Al2O3 [Cc] by DD-r2SCANH → E_g^dir − E_g (DD-r2SCANH) 0.00 eV
FePd2Ag [P4/mmm] by r2SCAN → bulk elastic modulus 158 GPa
Co3MnSe4 [P-4m2] by r2SCAN+rVV10 → theoretical density 5.25 g/cm³, ΔE vs. competing phases 41 meV per atom, E_coh 4.07 eV/atom
Zn3InN3 [Cmc21] by r2SCAN → theoretical density 6.22 g/cm³, ΔE vs. competing phases 11 meV per atom, E_coh 3.06 eV/atom
CuCd3O4 [P-4m2] by r2SCAN+U → G 28 GPa, E-modulus 77 GPa
Lu2In3P5 [R3m] by r2SCAN+rVV10 → formation energy from the elements -0.8 eV/atom
TiW2O6 [P-1] by r2SCAN+U → net spin moment 0.0 μB per atom
Zr3N [Im-3] by r2SCAN (remark: the magnetic order is undecided) → largest atom-resolved magnetic moment 0.05 Bohr magnetons, magnetic polarization J 0.07 T, spin polarization ratio at the Fermi energy (absolute value) 5 %, E(lowest non-FM order) − E(FM) 1 meV per magnetic atom
Bi2CuCoO6 [Cm] by r2SCAN+U+rVV10 → formation energy from the elements -1.1 eV/atom
Cu2CoScO5 [Cmce] by r2SCAN+U → theoretical density 5.51 g/cm³, ΔE vs. competing phases 54 meV per atom
Rb3SiTe3 [C2/m], (110)-oriented surface by r2SCAN → specific surface energy 0.2 J m-2
Nb2B3S [P-3m1], (0001)-oriented surface by r2SCAN → specific surface energy 0.0 J m-2
CuIn3Te5 [C2] by r2SCAN+rVV10 → calculated energy gap 0.5 eV
NaBaMnRuO6 [F-43m] by r2SCAN → formation energy from the elements -1.9 eV/atom
Cr3RuN [Pm-3m] by r2SCAN → theoretical density 7.63 g/cm³, E_coh 4.46 eV/atom, total DOS at the Fermi energy 0.93 per eV per atom
ZrAu2Al2 [I4/mmm] by r2SCAN → net spin moment 0.2 μB per atom
Ge2Sb2Te5 [P3m1] by r2SCAN+D4 → cell volume per atom 31 Å^3/atom
RbK2LiGe3Si [P212121], (101)-oriented surface by r2SCAN → specific surface energy 0.3 J m-2
Nb2MoO6 [P21/c] by r2SCAN → cell volume per atom 11 Å^3/atom
TaSi [C2/m] by r2SCAN → theoretical density 11.07 g/cm³, ΔE vs. competing phases 317 meV per atom, E_coh 6.57 eV/atom, total DOS at the Fermi energy 0.41 per eV per atom
LuInGa2O6 [Pbca] by r2SCAN → formation energy from the elements -2.5 eV/atom
TaV3Ru4 [Im-3m] by r2SCAN → cell volume per atom 14 Å^3/atom
CoMnF6 [P-1] by r2SCAN+U → stabilisation energy of the lowest-energy order found (collinear or non-collinear) with respect to the candidate's own magnetic order 1.9 meV per magnetic atom, noncollinear stabilization energy with the crystal structure held fixed 1.7 meV per magnetic atom, energy gain of noncollinear order over the lowest collinear state 1.9 meV per magnetic atom, noncoplanar stabilization energy relative to the most stable coplanar or collinear spin configuration 0.0 meV per magnetic atom, E_FM − E_min (minimum over collinear and non-collinear orders) 60 meV per magnetic atom
LiMg2VNi2 [I41/amd], double counting: fixed, bands: pbesol, kelvin: 600 by PBEsol+DMFT at 600 K with a fixed double counting, paramagnetic → gap in the paramagnetic DMFT spectral function 0.0 eV, m*/m_band (DMFT) 1.47, coefficient of the T-linear electronic heat capacity per formula unit in DMFT 16.8 mJ/(mol K²), maximum persistent local moment μ_loc (one Cartesian component, paramagnetic DMFT) 0.76 Bohr magnetons, maximum instantaneous local moment along a single axis (DMFT) 2.13 Bohr magnetons